First-principles data

- Sr3AlO4F (space group P4/nmm): r2SCAN+rVV10 ΔHf -3.40 eV per atom
- LaBN2 (space group P-1): r²SCAN bulk modulus K 128 GPa
- LiAu14Zn10In3 (space group R3): r²SCAN atomic volume 16.8 Å³ per atom
- Mg6Pt5Zn (space group P2/m), neutral Pt vacancy, in the platinum-rich limit: r²SCAN formation energy E_f 1.95 eV
- HgAl2S4 (space group P-42c), (101) surface, slab: large: the study of adsorption in HSE06+D4 (starting from r2SCAN+rVV10's structures) HSE06-D4 adsorption energy of CO -0.85 eV
- Zn26AuO27 (space group I4/mmm): r2SCANh density 7.31 g/cc, signed distance to the hull of all other phases (positive above) 139 meV atom⁻¹
- Li3Nb2WO6 (space group P-1): r²SCAN G-modulus 107 GPa, elastic modulus (E) 264 GPa
- Ca3PbS4 (space group I-43m): HSE06 calculated band gap Eg 3.27 eV
- RuIr2Al2Si (space group P4mm): PBEsol atomic volume 13.1 Å³ per atom
- YCo3B2 (space group P6/mmm), (20-21) slab: r²SCAN vacuum work function 3.73 eV
- Gd6Y6Al16Si3O48 (space group R3): r²SCAN atomic volume 11.1 Å³ per atom
- Ta4C5 (space group I4/m): r²SCAN G-modulus 172 GPa, elastic modulus (E) 424 GPa